We ran DFT-r2SCAN on monoclinic InRh4Sb3 [Pm] and found that its modulus of rigidity is 64.1 GPa, its tensile modulus is 167 GPa, its ν is 0.30, its D_calc is 9.95 g cm⁻³, its bulk modulus is 137 GPa and its universal anisotropy factor A_U is 0.64.